We ran DFT (PBEsol) on Na2TeCl4I2 (I4/m) and found that its cell volume per atom is 32.5 Å³ per atom.
We ran SCAN+rVV10 on Ga2AlB2P5 (R3m, no. 160) and found that its cell volume per atom is 16.6 Å³ per atom.
When Ba4Au2CuAgAs4 (Imm2, no. 44) is calculated with r²SCAN+rVV10, the cell volume per atom is 26.6 Å³ per atom.
We ran hybrid DFT (HSE06) on In3Al2P3As2 (R3m) and found that its cell volume per atom is 24.6 Å³ per atom.
When FeCuB2 (iron copper boride) (Imm2, no. 44) is calculated with DFT (LDA), the cell volume per atom is 8.7 Å³ per atom.
We ran DFT (PBEsol) on Ti2Ru4AgAl3 intermetallic (P4mm, no. 99) and found that its cell volume per atom is 14.1 Å³ per atom.
When ScPtZn (I4mm) is calculated with PET-OMat-S (machine-learned potential), the cell volume per atom is 17.0 Å³ per atom.
We ran DFT (r2SCAN) on CsKNaSb (cesium potassium sodium antimonide) (P-3m1, no. 164) (-4.5% [11-20] uniaxial strain) and found that its cell volume per atom is 40.9 Å³ per atom.
We ran r²SCAN+rVV10 on TiNbAl6 intermetallic (P4/mmm, no. 123) and found that its cell volume per atom is 15.6 Å³ per atom.
When Lu2InSn3O6 (lutetium indium tin oxide) (C2/m, no. 12) ((010) in-plane biaxial strain of -3%) is calculated with DFT (r2SCAN), the cell volume per atom is 15.8 Å³ per atom.
We ran DFT (PBEsol) on CaNiGeSi2 (I4mm, no. 107) and found that its cell volume per atom is 16.4 Å³ per atom.
When WPt2Co (Cmmm) is calculated with DFT (PBEsol), the cell volume per atom is 14.1 Å³ per atom.
When MoPt4 intermetallic (I4/m, no. 87) is calculated with EAM (force field), the cell volume per atom is 15.2 Å³ per atom.
We ran DFT (PBEsol) on Au2CuSb2Sn (R3m, no. 160) and found that its cell volume per atom is 22.7 Å³ per atom.
We ran DFT (r2SCAN) on Y2AsN (P4/mmm, no. 123) (at 5 gigapascals) and found that its cell volume per atom is 19.2 Å³ per atom.
When Pd2AgZn (P4/mmm) is calculated with hybrid DFT (HSE06), the cell volume per atom is 15.2 Å³ per atom.
We ran DFT (LDA) on TaAu intermetallic (Pm-3m, no. 221) (m/n superlattice, m = 1, n = 1) and found that its cell volume per atom is 17.0 Å³ per atom.
We ran DFT (PBEsol) on HgMg3S2Te2 (R3m, no. 160) and found that its cell volume per atom is 28.0 Å³ per atom.
When ScHf3Nb2 intermetallic (P-62m, no. 189) is calculated with DFT (PBEsol), the cell volume per atom is 20.4 Å³ per atom.
When B2PAs (P-4m2, no. 115) (at 4 gigapascals) is calculated with DFT (PBEsol), the cell volume per atom is 12.2 Å³ per atom.
When CaTi2Au3 intermetallic (P4/mmm, no. 123) is calculated with DFT (r2SCAN) (remark: doubtful), the cell volume per atom is 19.1 Å³ per atom.
When AgGaP2Se5S (P1, no. 1) is calculated with HSE06+D3, the cell volume per atom is 23.6 Å³ per atom.
We ran DFT (LDA) on Al3BAs4 (Amm2, no. 38) and found that its cell volume per atom is 20.0 Å³ per atom.
We ran r²SCAN-L on Zr3TaSi4 (zirconium tantalum silicide) (Pm, no. 6) and found that its cell volume per atom is 16.9 Å³ per atom.